{"formula": "hexagonal germanium(IV) selenide", "sg": "No. 186", "xc": "rVV10", "remark": "doubtful: it relaxed to a cell whose proportions differ from the given one's by over 8%", "wavenumber of the lowest-lying optical phonon at the Brillouin zone centre (negative if imaginary) [cm^-1]": 23.18}
{"formula": "rhombohedral ScAl2Ga2N5", "sg": "No. 160", "xc": "DFT (r2SCAN)", "wavenumber of the lowest-lying optical phonon at the Brillouin zone centre (negative if imaginary) [cm^-1]": 78.77, "mean high-frequency relative permittivity": 5.256, "long-wavelength refractive index n∞ averaged over polarisation directions": 2.293, "signed birefringence (nε − nω)": -0.063}
{"formula": "Hf5Pd3", "sg": "P4/mmm", "case": "on the lattice of Hf5Ni3", "xc": "DFT (PBEsol)", "wavenumber of the lowest-lying optical phonon at the Brillouin zone centre (negative if imaginary) [cm^-1]": 53.00}
{"formula": "trigonal ScIn2N3", "sg": "No. 164", "case": "-1.5% biaxial strain in the (0001) plane", "xc": "DFT (r2SCAN)", "wavenumber of the lowest-lying optical phonon at the Brillouin zone centre (negative if imaginary) [cm^-1]": 112.8, "κl,avg (300 K) [W/(m K)]": 15.14, "κph(300 K) perpendicular to the c axis [W/(m K)]": 15.89, "c-axis lattice thermal conductivity at 300 K [W/(m K)]": 13.63, "average lattice thermal conductivity of the isotopically pure crystal at 300 K [W/(m K)]": 15.16}
{"formula": "monoclinic InZn2", "sg": "No. 12", "xc": "DFT (PBEsol)", "wavenumber of the lowest-lying optical phonon at the Brillouin zone centre (negative if imaginary) [cm^-1]": 34.36}
{"formula": "rhombohedral CdAlPSe", "sg": "No. 160", "xc": "DFT (r2SCAN)", "wavenumber of the lowest-lying optical phonon at the Brillouin zone centre (negative if imaginary) [cm^-1]": 64.86}
{"formula": "tetragonal SnGe4C", "sg": "No. 119", "case": "at 1 GPa", "xc": "PET-OMat-S (machine-learned potential)", "wavenumber of the lowest-lying optical phonon at the Brillouin zone centre (negative if imaginary) [cm^-1]": 52.23}
{"formula": "AlB2-type magnesium diboride", "sg": "No. 191", "case": "+1.5% shear strain between [1-100] and [11-20]", "xc": "WC", "wavenumber of the lowest-lying optical phonon at the Brillouin zone centre (negative if imaginary) [cm^-1]": 349.9}
{"formula": "orthorhombic Cs2CdS2", "sg": "No. 72", "xc": "DFT (r2SCAN)", "wavenumber of the lowest-lying optical phonon at the Brillouin zone centre (negative if imaginary) [cm^-1]": 42.09, "mean high-frequency relative permittivity": 3.763, "long-wavelength refractive index n∞ averaged over polarisation directions": 1.940}
{"formula": "tetragonal Mg4IrCu", "sg": "No. 97", "case": "at 7.5 GPa", "xc": "hybrid DFT (HSE06)", "wavenumber of the lowest-lying optical phonon at the Brillouin zone centre (negative if imaginary) [cm^-1]": 123.5}
{"formula": "rhombohedral NiAl4", "sg": "No. 166", "xc": "hybrid DFT (HSE06)", "wavenumber of the lowest-lying optical phonon at the Brillouin zone centre (negative if imaginary) [cm^-1]": 96.31}
{"formula": "ZrNbN2", "sg": "P4/mmm", "case": "+3.38% shear strain between [110] and [001]", "xc": "hybrid DFT (HSE06)", "wavenumber of the lowest-lying optical phonon at the Brillouin zone centre (negative if imaginary) [cm^-1]": 136.9}
{"formula": "tetragonal LaCo2BGe", "sg": "No. 107", "xc": "MACE-MPA-0 (machine-learned potential)", "wavenumber of the lowest-lying optical phonon at the Brillouin zone centre (negative if imaginary) [cm^-1]": 106.0}
{"formula": "monoclinic vanadium diphosphide", "sg": "No. 12", "case": "+1.6% uniaxial strain along [001]", "xc": "PET-MAD-S 1.6 (machine-learned potential)", "wavenumber of the lowest-lying optical phonon at the Brillouin zone centre (negative if imaginary) [cm^-1]": 222.9}
{"formula": "rhombohedral Ba2BiSbO6", "sg": "No. 148", "xc": "DFT (r2SCAN)", "wavenumber of the lowest-lying optical phonon at the Brillouin zone centre (negative if imaginary) [cm^-1]": 23.64}
{"formula": "tetragonal HfV3P2", "sg": "No. 107", "case": "+1.5% biaxial strain in the (110) plane, other dimensions held", "xc": "hybrid DFT (HSE06)", "wavenumber of the lowest-lying optical phonon at the Brillouin zone centre (negative if imaginary) [cm^-1]": 102.5}
{"formula": "monoclinic Mg4InGaAs2N8", "sg": "No. 6", "xc": "DFT (PBEsol)", "wavenumber of the lowest-lying optical phonon at the Brillouin zone centre (negative if imaginary) [cm^-1]": 107.8, "mean high-frequency relative permittivity": 5.316, "long-wavelength refractive index n∞ averaged over polarisation directions": 2.306}
{"formula": "hexagonal NaBC", "sg": "No. 187", "xc": "DFT (PBEsol)", "wavenumber of the lowest-lying optical phonon at the Brillouin zone centre (negative if imaginary) [cm^-1]": 220.0}
{"formula": "monoclinic Ba3In2As3P", "sg": "No. 5", "case": "at 1 GPa", "xc": "hybrid DFT (HSE06)", "wavenumber of the lowest-lying optical phonon at the Brillouin zone centre (negative if imaginary) [cm^-1]": 42.18}
{"formula": "tetragonal La2PtGa", "sg": "No. 123", "xc": "DFT (PBEsol)", "wavenumber of the lowest-lying optical phonon at the Brillouin zone centre (negative if imaginary) [cm^-1]": 61.27}
{"formula": "orthorhombic B5N2P2As", "sg": "No. 44", "xc": "DFT (PBEsol)", "wavenumber of the lowest-lying optical phonon at the Brillouin zone centre (negative if imaginary) [cm^-1]": 157.5}
{"formula": "hexagonal Mg2CoAl3", "sg": "No. 194", "xc": "EAM (force field)", "wavenumber of the lowest-lying optical phonon at the Brillouin zone centre (negative if imaginary) [cm^-1]": 80.90}
{"formula": "trigonal MgZnO2", "sg": "No. 164", "xc": "DFT (PBEsol)", "wavenumber of the lowest-lying optical phonon at the Brillouin zone centre (negative if imaginary) [cm^-1]": 82.24, "κl,avg (300 K) [W/(m K)]": 6.238, "κph(300 K) perpendicular to the c axis [W/(m K)]": 7.491, "c-axis lattice thermal conductivity at 300 K [W/(m K)]": 3.733, "average lattice thermal conductivity of the isotopically pure crystal at 300 K [W/(m K)]": 6.359}
{"formula": "MgHgBe2Te4", "sg": "P3m1", "xc": "PET-MAD-S 1.6 (machine-learned potential)", "wavenumber of the lowest-lying optical phonon at the Brillouin zone centre (negative if imaginary) [cm^-1]": 23.22}